Calculated properties

BiAsSe in Pnma was studied in r2SCAN+rVV10, where its rms displacement along one axis at 298 K (Bi) equals 0.115 Å, its rms displacement along one axis at 298 K (As) equals 0.111 Å and its rms displacement along one axis at 298 K (Se) equals 0.109 Å. Within r2SCAN meta-GGA, BaLiB₃S₆ in #9 is found to have a rms displacement along one axis at 298 K (Li) of 0.169 Å, a rms displacement along one axis at 298 K (Ba) of 0.140 Å, a rms displacement along one axis at 298 K (B) of 0.135 Å and a rms displacement along one axis at 298 K (S) of 0.158 Å. Within r2SCAN meta-GGA, CoGa2Se4 in I-4 is found to have a rms displacement along one axis at 298 K (Co) of 0.101 Å, a rms displacement along one axis at 298 K (Ga) of 0.101 Å and a rms displacement along one axis at 298 K (Se) of 0.099 Å. Hf₂Se₃S in #164 was studied in r2SCAN+rVV10, where its rms displacement along one axis at 298 K (Hf) equals 0.095 Å, its rms displacement along one axis at 298 K (Se) equals 0.091 Å and its rms displacement along one axis at 298 K (S) equals 0.092 Å.